DFT-PBEsol gives pyrochlore lanthanum zirconium oxide (-1.2% biaxial strain in the (111) plane) (remark: doubtful) a hole effective mass (harmonic mean over directions) of 0.803 m_e.
TM gives ScGeNO2 in I2_12_12_1 (on the lattice of ScHfNO2) a hole effective mass (harmonic mean over directions) of 1.315 m_e.
vdW-DF-cx gives ZnSn2CaO4 in Imm2 (remark: doubtful: it relaxed to a cell whose proportions differ from the given one's by over 8%) a hole effective mass (harmonic mean over directions) of 0.444 m_e.
DFT-PBEsol predicts that Sr2Sb2O7 (strontium pyroantimonate) in C2/m has a hole effective mass (harmonic mean over directions) of 2.066 m_e.
hybrid DFT (HSE06) predicts that Al5N3As2 in C2 (remark: doubtful) has a hole effective mass (harmonic mean over directions) of 1.209 m_e.
DFT (r2SCAN) gives CdBe3Se2Te2 in R3m a hole effective mass (harmonic mean over directions) of 0.326 m_e.
DFT (r2SCAN) gives Mg4CsN2As in P4/mmm (remark: doubtful) a hole effective mass (harmonic mean over directions) of 0.392 m_e.
DFT (LDA) predicts that AlSiGe2C3N in Pm has a hole effective mass (harmonic mean over directions) of 0.605 m_e.
HLE17 gives CsCl3 in R-3m (remark: doubtful) a hole effective mass (harmonic mean over directions) of 3.229 m_e.
DFT (r2SCAN) gives LaSn2BiO6 in R-3 a hole effective mass (harmonic mean over directions) of 1.700 m_e.
HSE06+D3 gives C12H18Cd2Cl4N6Se2 in P-1 (remark: doubtful) a hole effective mass (harmonic mean over directions) of 2.935 m_e.
rev-vdW-DF2 predicts that Lu2CCl2 in R-3m (-2% uniaxial strain along [1-100]) has a hole effective mass (harmonic mean over directions) of 0.948 m_e, a strain energy of 3.955 meV per atom and a uniaxial stress σ (positive in tension) of -3.035 GPa.
DFT (LDA) predicts that rock-salt BaO in Fm-3m has a hole effective mass (harmonic mean over directions) of 0.931 m_e.
DFT (r2SCAN) gives CdHgSSe in Ima2 (remark: doubtful: the gap is so narrow that the bands may be inverted) a hole effective mass (harmonic mean over directions) of 0.100 m_e.
TASK predicts that TlMgO6I in P312 (remark: doubtful) has a hole effective mass (harmonic mean over directions) of 3.713 m_e.
vdW-DF-cx predicts that ZrMo2O8 (zirconium(IV) molybdate) in C2/m (-0.8% uniaxial strain along [001]) has a hole effective mass (harmonic mean over directions) of 2.224 m_e.
mTASK gives Sr6As3P in Cm a hole effective mass (harmonic mean over directions) of 0.560 m_e.
GLLB-SC gives BiHgSrNa in F-43m (-4.5% biaxial strain in the (001) plane, other dimensions held) (remark: doubtful) a hole effective mass (harmonic mean over directions) of 0.244 m_e.
PBEsol+D3 predicts that titanite-type CaSi2O5 in C2/c has a hole effective mass (harmonic mean over directions) of 2.337 m_e.
rSCAN gives Ca3SeTe2 in P-3m1 (on the lattice of Ca3STe2) a hole effective mass (harmonic mean over directions) of 0.368 m_e.
SCAN predicts that wolframite-type scandium orthotantalate (-1.2% uniaxial strain along [010]) has a hole effective mass (harmonic mean over directions) of 2.877 m_e.
DFT-PBEsol gives GaInSc2O6 in R3 (R3 order with 67% unlike pairs) (remark: doubtful) a hole effective mass (harmonic mean over directions) of 2.164 m_e.
rev-vdW-DF2 predicts that Zr2HfS5Te in P1 (-2% biaxial strain in the (001) plane) (remark: doubtful: the gap is so narrow that the bands may be inverted) has a hole effective mass (harmonic mean over directions) of 0.321 m_e.
WC predicts that SrTaNO2 in Pmc21 has a hole effective mass (harmonic mean over directions) of 0.717 m_e.
DFT (r2SCAN) predicts that triclinic CaGe2O5 has a hole effective mass (harmonic mean over directions) of 2.749 m_e and a median photon energy hν for optical transitions of 10.60 eV.
PBEsol+D3(BJ) predicts that PbH3BCl5NSi in P2_1/m has a hole effective mass (harmonic mean over directions) of 3.167 m_e.
SCAN predicts that 6H-zinc monosulfide has a hole effective mass (harmonic mean over directions) of 0.431 m_e. As measured, ZnS (phase not stated) has a hole mass of 0.58 m_e (300 K, zincblende and wurtzite not distinguished).
r2SCAN+D3(BJ) predicts that SiBr4 (silicon(IV) bromide) in C2/c (at 8 GPa) has a hole effective mass (harmonic mean over directions) of 1.197 m_e.
DFT-PBEsol predicts that AgBiTe2 (silver bismuth ditelluride) in I-42d has a hole effective mass (harmonic mean over directions) of 0.614 m_e.
DFT-PBEsol gives Bi3O4At in P4/mmm a hole effective mass (harmonic mean over directions) of 0.515 m_e and a median photon energy hν for optical transitions of 4.646 eV.
DFT-PBEsol predicts that Sc2CsRbS4 in P-6m2 has a hole effective mass (harmonic mean over directions) of 0.586 m_e.
MGGAC predicts that HgAg2GeS2Se2 in Fmm2 (remark: doubtful) has a hole effective mass (harmonic mean over directions) of 0.855 m_e.